Crystal; Case; Method; Directionally averaged hole effective mass (harmonic mean) [m_e]
layered hexagonal MgMoN2; -1.5% equibiaxial strain in (0001); r2SCAN; 0.436